1. NbON (I41md): r2SCAN (remark: without LO-TO splitting) highest phonon wavenumber at q = 0 (without LO–TO splitting) 781 cm⁻¹